{"formula": "amorphous In-Ga-Zn oxide (In:Ga:Zn = 1:2:1)", "case": "O atom (bonded to 1 Ga and 3 Zn; 3.15 Å from the defect) at an O vacancy (charge +2; the missing O was bonded to 2 Ga and 1 Zn; nearest metals Ga at 1.9 Å, Zn at 2.3 Å, Ga at 2.6 Å, Zn at 3.2 Å and Zn at 3.2 Å)", "xc": "LAK on r2SCAN geometries", "remark": "such values missed their lab check; a learned potential made the glass; the sign means little, as η is near 1", "C_Q(¹⁷O) [MHz]": -2.64}
{"formula": "H-terminated 4H-SiC(0001) (one H per surface Si atom)", "case": "etch step (*C)3Si• + NF3(g) → (*C)3SiF + NF2(g) (the dangling bond taking F from NF3), simulation box with 0.98 nm² in-plane area", "xc": "transition-state theory on r2SCAN+rVV10", "remark": "this method missed its lab check on barriers; on the hexagonally stacked one of this polytype's two terraces; semilocal DFT tends to lower or remove radicals' barriers", "log10 reaction rate (s⁻¹ per free site, from gas, 1 Torr, 25 °C)": 3.2, "log10 reaction rate (s⁻¹ per free site, from gas, 1 Torr, 250 °C)": 3.1, "log10 reaction rate (s⁻¹ per free site, from gas, 1 Torr, 600 °C)": 3.2, "base-10 logarithm of the first-order rate constant in s⁻¹ for reaction of the adsorbed reactant at 25 °C": 11.2, "base-10 logarithm of the first-order rate constant in s⁻¹ for reaction of the adsorbed reactant at 250 °C": 11.7}
{"formula": "diamond cubic Si", "sg": "Fd-3m", "case": "Zn on Si's site next to interstitial Co, charge -1, spin 1, about C3v symmetry, nucleus: Si with 4 Si at 2.35 to 2.36 Å, 4.6 Å from the atom with the most spin, mean of 3 alike", "xc": "PBEsol on HSE06 geometries", "remark": "the isotropic part lacks core polarization", "²⁹Si isotropic hyperfine coupling constant [MHz]": -1.99, "anisotropic ²⁹Si hyperfine constant b (A∥ = a + 2b) [MHz]": -0.54}
{"formula": "thermal ALD of MoSi2 on Si-terminated hexagonal MoSi2(10-11) from MoO2Cl2, then SiH3N(CH3)2", "case": "doses: 10 Pa for 2 s then 100 Pa for 10 s, with 5 s purges", "xc": "a mean-field microkinetic model on rev-vdW-DF2 (worse than guessing on published processes)", "remark": "this model missed its lab check; some by-products' volatility is assumed; saturation is unsure, as dense layers rebuild the surface; no growth of MoSi2, with solid SiO2 favoured; that may be false, as this functional puts deposition too far uphill", "net areal density of Mo atoms added per cycle at 400 °C [atoms/nm²]": 0.00, "net areal density of Si atoms added per cycle at 400 °C [atoms/nm²]": 0.00}
{"formula": "beta-gallium sesquioxide", "case": "Ti–Si complex (Ti_Ga–Si_Ga), charge +1, spin 1/2, on the Ga site with 4 O at a mean 1.84 Å and the Ga site with 6 O at a mean 2.00 Å, about Cs symmetry, nucleus: O with 2 Ga at 1.82 to 1.93 Å and 1 Ti at 2.00 Å, 2.0 Å from the atom with the most spin, mean of 2 alike", "xc": "HSE06", "smallest-magnitude principal value of the ¹⁷O hyperfine tensor [MHz]": 0.61, "oxygen-17 hyperfine interaction tensor eigenvalue with the middle absolute value [MHz]": 6.73, "¹⁷O A-tensor eigenvalue of largest magnitude [MHz]": 8.23, "core-polarisation term of the isotropic ¹⁷O HFCC [MHz]": -0.28}
{"formula": "amorphous GaZnO_x (Ga/Zn = 5/1)", "case": "O atom (bonded to 3 Ga; 2.83 Å from the defect) at an O vacancy holding one H (charge +1; as H on metal; the missing O was bonded to 3 Ga; nearest metals Ga at 1.8 Å, Ga at 2.3 Å, Ga at 3.1 Å, Zn at 3.1 Å and Ga at 3.5 Å)", "xc": "r²SCAN", "remark": "such values missed their lab check; a learned potential made the glass", "C_Q(¹⁷O) [MHz]": 5.89, "asymmetry ηQ of the quadrupole coupling tensor": 0.10}
{"formula": "single interstitial Ga atom in a-Si3N4", "case": "q = +1, mean over supercells", "xc": "r²SCAN", "remark": "a learned potential made the glass; an electronic state is unsure", "Ga Bader charge, transition-state configuration of migration [e]": 0.87}
{"formula": "bare GaN(10-10)", "case": "surface Ga atom (bonded to 3 N, and to O of the adsorbate; level with the adsorbate-free surface's top heavy atom) beside intact adsorbed acetylacetone (enol), coverage 1.01 per nm²", "xc": "r2SCAN+rVV10", "remark": "at best metastable, as a reacted form is lower", "length of the shortest gallium–nitrogen bond [angstrom]": 1.86, "largest bond length d(Ga–N) [angstrom]": 1.95, "gallium–oxygen bond distance to the adsorbate [angstrom]": 1.94}
{"formula": "gas-phase ligand exchange between Mo(CH3)Cl3 and Al(CH3)3 to form Mo(CH3)2Cl2 and Al(CH3)2Cl", "xc": "ωB97X-D3(BJ)", "molar reaction entropy ΔrS at T = 298 K and p = 1 bar [J/(mol K)]": 8.9, "zero-point energy correction to the reaction enthalpy [kJ/mol]": 0.3}
{"formula": "wurtzite AlN alloyed with Ca and Zr at 16.7% and 16.7% of the cation sites, respectively", "case": "biaxially strained (-3%) (0001) film, single Al32Ca8Zr8N48 SQS, coherent polarization reversal through the layered hexagonal phase", "xc": "r²SCAN", "remark": "not checked against measurements", "energy of the polarization-reversed state with respect to the starting state, for a fixed dopant arrangement [meV per formula unit]": -14.2, "½ΔP on switching, c-axis component [μC/cm²]": 127.9}
{"formula": "hafnium(IV) oxide", "sg": "Pca2_1, orthorhombic", "case": "Sc–C complex (Sc_Hf–C_O), charge 0, spin 1/2, on the O site with 3 Hf at a mean 2.10 Å, about C1 symmetry, nucleus: O with 2 Hf at 2.00 to 2.05 Å and 1 Sc at 2.31 Å, 2.86 Å from the atom with the most spin", "xc": "r2SCAN on HSE06 geometries", "remark": "this charge is never the stable one; the electron may be partly the host's own", "¹⁷O quadrupolar coupling constant CQ [MHz]": 0.96, "N↑ − N↓ in the atom's Voronoi cell [electrons]": 0.029}
{"formula": "N on O's site with added H near the interface of amorphous HfO2 on amorphous In2O3", "case": "0.6 Å into the amorphous In2O3 from interface 1", "xc": "r²SCAN", "remark": "one site in one model; a metastable level in HSE06; the glass itself may hold the carrier; the passivant doesn't stay bonded at the defect; its depth differs with its charge; the same calculation in HSE06 missed its lab check", "+1/0 CTL referenced to the VBM of amorphous In2O3 [eV]": 0.75}
{"formula": "surface reaction CH3C(C)CH* → CH3CC* + CH* on θ-phase CuAl2(101) (Al/Cu termination)", "xc": "optB88-vdW//rev-vdW-DF2", "remark": "the same calculation in rev-vdW-DF2 missed its lab check", "activation energy from the adsorbed reactant [eV]": 1.59}
{"formula": "a-InGaZnO (In:Ga:Zn = 2:1:2)", "case": "O atom (bonded to 2 In, 1 Ga and 1 Zn; 3.81 Å from the defect) at interstitial H (charge -1; as a hydroxyl; nearest metals In at 2.7 Å, Zn at 2.7 Å, Zn at 2.7 Å, Ga at 2.9 Å and Zn at 3.0 Å)", "xc": "LAK on r2SCAN geometries", "remark": "such values missed their lab check; a learned potential made the glass; metals trap two of the electrons, and in HSE06 such forms are almost never as stable as charge +1; includes a lasting rearrangement of the glass", "C_Q(¹⁷O) [MHz]": -2.10}
{"formula": "alpha-quartz silicon(IV) oxide", "case": "S–Ga complex (S_O–Ga_Si), charge +1, C1 symmetry, atom: the defect's S, with 1 O, 1 Si and 1 Ga as neighbours", "xc": "HSE06 at r2SCAN's lattice", "highest local vibrational mode (LVM) frequency with only this atom allowed to move [1/cm]": 510}
{"formula": "EtSH adsorbed on fluorinated anatase TiO2(001), with 4.7 terminal F per nm²", "case": "coverage 0.78 per nm², intact", "xc": "ωB97M-V//r2SCAN+rVV10", "remark": "not checked against measurements; the real surface's reconstruction is left out", "binding energy to the surface (negative if bound) [eV]": -0.89}